compound	space group	functional	density of states at the Fermi level [per eV per atom]
MnNi$_4$Au	No. 216	r²SCAN	0.89
Ba$_2$LaF$_8$	No. 71	r²SCAN	0.44
Ca2La4As3N2	I4/mmm	r2SCAN+rVV10	0.25
La$_2$PdPt	No. 166	r²SCAN	0.56
ordered Ba$_{0.5}$Sr$_{0.5}$Pt$_2$Sn	No. 187	r²SCAN	0.44
V8W5	R-3m	r²SCAN	0.51
La$_2$Ni$_3$RuAs$_4$	No. 115	r²SCAN	0.31
PrRh2Sn4	Pnma	r²SCAN	0.30
Pt5Ag4	I4/mmm	r²SCAN	0.44
BaSrGaGe	No. 38	r²SCAN	0.42
MgIr	No. 65	r²SCAN	0.28
MgVB$_4$	No. 71	r²SCAN	0.083
Ba$_6$Ag$_{16}$N	No. 229	r²SCAN	0.29
Mg$_2$TaIr$_3$	No. 65	r²SCAN	0.17
V$_5$CrMn$_4$	No. 123	r²SCAN	0.43
Zr$_{10}$Sn$_3$Sb$_3$	No. 189	r²SCAN	0.61
La$_2$PdSi$_3$	No. 191	r²SCAN	0.52
Ba2AuZnN	P21/m	r2SCAN+rVV10	0.58
ScHfGa$_6$	No. 123	r²SCAN	0.27
ZrTiSbAs	P-6m2	r²SCAN	0.36
Ca$_4$Pd$_2$Al$_3$	No. 12	r²SCAN	0.53
BaCrRuP$_2$	No. 119	r²SCAN	0.37
RhSi$_4$	No. 152	r²SCAN	0.30
V$_2$Rh$_6$Pt	No. 12	r²SCAN	1.08
BaBiAs	No. 12	r2SCAN+rVV10	0.21
FeIrAl$_2$	No. 225	r²SCAN	0.57
Sc$_4$Ag$_3$Al	No. 123	r²SCAN	0.66
La$_5$AlSe$_4$	No. 87	r2SCAN+rVV10	0.41
LaMg$_2$Pd$_4$Zn	No. 166	r²SCAN	0.53
LaCo$_2$	No. 191	r²SCAN	0.28
MgRuSb	P4/nmm	r²SCAN	0.61
CoInSb	No. 216	r²SCAN	0.58